DFT-HSE06 run on Sc4OsCl4 in C2/c finished: computed minimum direct energy gap = 1.44 eV, computed band gap with SOC = 1.29 eV
r2SCAN+rVV10 run on NiCr2Se2S2 in C2/m finished: maximum local magnetic moment = 2.67 Bohr magnetons, magnetization = 0.00 T, energy change from FM to the most stable non-FM ordering = -50 meV per magnetic atom
DFT-r2SCAN run on Pb(HCO2)(OH) in P-1 finished: enthalpy of formation = -1.06 eV per atom
DFT-PBEsol run on Zr2Nb3Se in P4/nmm finished: electron-phonon-coupling-weighted log-average phonon energy = 12.8 meV, intrinsic London penetration depth = 63 nm, coherence length ξ of the defect-free superconductor = 24 nm, superconducting gap variation over the Fermi surface = 42 %, λ × mean-squared phonon energy = 244 meV²